Calculated properties

## α-Al2O3, magnesium-vacancy pair (Mg_Al–Vac_Al), charge -1, spin 1/2, about C1 symmetry, nucleus: Al with 6 O at 1.82 to 1.99 Å, 1.92 Å from the atom with the most spin
DD-PBE0 on HSE06 geometries results
remark: the ground state is unsure
quadrupole coupling eQVzz/h of ²⁷Al: 3.28 MHz
net spin on the atom (in its Voronoi cell): -0.007 electrons

## AlN, interstitial carbon atom, charge 0, spin 1, about Cs symmetry, nucleus: Al with 3 N at 1.86 to 1.87 Å and 1 C at 1.91 Å, 1.91 Å from the atom with the most spin, mean of 2 alike
r²SCAN on HSE06 geometries results
remark: the ground state is unsure
quadrupole coupling eQVzz/h of ²⁷Al: 5.26 MHz
net spin on the atom (in its Voronoi cell): 0.079 electrons